First-principles data

- Ba2NiZn in R3m: r2SCAN+rVV10 exfoliation energy normalised by in-plane area 37.1 meV/Å²